At the r2SCAN level, the (10-14) surface of CrTi3(PO4)6 (space group R3) (no spin) (remark: may be polar) shows a γ_surf of 1.04 J/m². According to r2SCAN+rVV10, the (101̄) surface plane of AgIn₂NaSe₄ (space group P2/m) has a γ_surf of 0.42 J/m². At the r2SCAN level, the (110) surface plane of KMo₄O₆ (space group P4/mbm) shows a γ_surf of 0.72 J/m². At the r2SCAN+rVV10 level, the (101) surface plane of HgIn₂Te₄ (space group P4̄2m) shows a γ_surf of 0.45 J/m². According to r2SCAN+rVV10, the (111) surface plane of FLa₃N₄Ru (space group I4/mcm) has a γ_surf of 1.20 J/m². At the r2SCAN+rVV10 level, the (103) surface of MgIn2GeN4 (space group I-4) (remark: may be polar) shows a γ_surf of 2.45 J/m². According to r2SCAN, the (112̄2) surface plane of LaN₇Sm₂Th₄ (space group P6₃/mmc) has a γ_surf of 1.66 J/m². At the PBEsol level, the (101̄0) surface plane of C₄HfNb₃ (space group P3̄m1) shows a γ_surf of 2.51 J/m². At the r2SCAN+rVV10 level, the (101) surface plane of Ag₂CuSbTe₄ (space group I4̄2m) (remark: perhaps lowered by a distortion) shows a γ_surf of 0.39 J/m². At the PBEsol level, the (331) surface plane of AlOs₂Ti (space group Fm3̄m) shows a γ_surf of 3.11 J/m². At the r2SCAN+rVV10 level, the (221) surface plane of B₄WY (space group Cmmm) shows a γ_surf of 2.72 J/m². According to r2SCAN, the (021) surface plane of BaGe₃Hf₄O₁₆Rb₂ (space group Cm) has a γ_surf of 0.70 J/m². According to r2SCAN+rVV10, the (411̄) surface plane of Cr₃FeO₁₂Tb₄ (space group P2₁/c) has a γ_surf of 1.86 J/m². According to r2SCAN+rVV10, the (001) surface plane of Br₅ClSb₂ (space group P1) has a γ_surf of 0.12 J/m². According to r2SCAN+rVV10, the (0001) surface of TaInAsSe (space group P3m1) has a γ_surf of 0.41 J/m². According to r2SCAN, the (100) surface plane of Ba₃CdO₁₂Ti₄ (space group Im3̄m) has a γ_surf of 0.99 J/m². According to r2SCAN, the (210) surface plane of antifluorite BBe₂ has a γ_surf of 1.49 J/m². At the r2SCAN level, the (110) surface plane of BeCaO₂ (space group I4̄2d) shows a γ_surf of 0.64 J/m². At the r2SCAN level, the (010) surface plane of OsRuW (space group Ama2) shows a γ_surf of 2.84 J/m². According to r2SCAN+rVV10, the (011̄6) surface plane of BrClNa₂Rb₂Sb₂Sn₂ (space group P3̄m1) has a γ_surf of 0.48 J/m². At the r2SCAN level, the (010) surface of Tl2MgNiAl10F36 (space group P-1) (remark: may be polar) shows a γ_surf of 0.85 J/m². At the r2SCAN+rVV10 level, the (103) surface plane of AlKSb₄ (space group Pnma) (remark: perhaps lowered by a distortion) shows a γ_surf of 0.56 J/m². At the r2SCAN level, the (131) surface plane of B₄CaMn (space group Cmmm) shows a γ_surf of 1.92 J/m². According to r2SCAN, the (211) surface plane of BReTa (space group Ima2) has a γ_surf of 3.20 J/m². At the r2SCAN+rVV10 level, the (100) surface plane of AsIn₅P₄ (space group Cmc2₁) shows a γ_surf of 0.71 J/m². At the r2SCAN level, the (001) surface plane of Au₃HfPd₂ (space group C2/m) shows a γ_surf of 1.42 J/m². At the r2SCAN level, the (211) surface of NdLuSc2O6 (space group Pmn21) shows a γ_surf of 1.38 J/m². At the r2SCAN level, the (114) surface of KNbN2 (space group I-42d) shows a γ_surf of 1.44 J/m². At the r2SCAN level, the (0001) surface plane of C₂O₂Ti₃ (space group R3̄m) shows a γ_surf of 0.06 J/m². According to r2SCAN, the (010) surface plane of HfO₃Rb₂ (space group Cmce) has a γ_surf of 0.21 J/m². According to r2SCAN, the (110) surface plane of Cs₆O (space group I4/mmm) has a γ_surf of 0.05 J/m². At the r2SCAN+rVV10 level, the (0001) surface plane of ISbW (space group P6₃mc) (remark: may be polar) shows a γ_surf of 0.39 J/m².